formula & space group & system & theory & smallest-magnitude principal value of the ¹³C hyperfine tensor [MHz] & ¹³C hyperfine tensor eigenvalue with the second-largest absolute value [MHz] & A(¹³C) principal value (largest in magnitude) [MHz] & core polarisation term of the ¹³C isotropic HFCC [MHz] \\
\hline
C & Fd-3m & Sn on C's site next to a vacancy of C, charge -1, spin 1/2, about C2h symmetry, nucleus: C with 4 C at 1.54 to 1.55 Å, 2.41 Å from the atom with the most spin, mean of 4 alike & HSE06 hybrid DFT & 8.72 & 8.79 & 14.1 & -1.69 \\
4H-SiC & P6$_3$mc, hexagonal & fluorine substitutional on carbon next to antisite silicon on the carbon sublattice (FC–SiC), 4H polytype, charge 0, spin 1/2, on the quasi-cubic site of C and the quasi-cubic site of C, about C1 symmetry, nucleus: C with 4 Si at 1.86 to 1.89 Å, 4.98 Å from the atom with the most spin & HSE06 hybrid DFT & 23.1 & 23.3 & 29.0 & -1.54 \\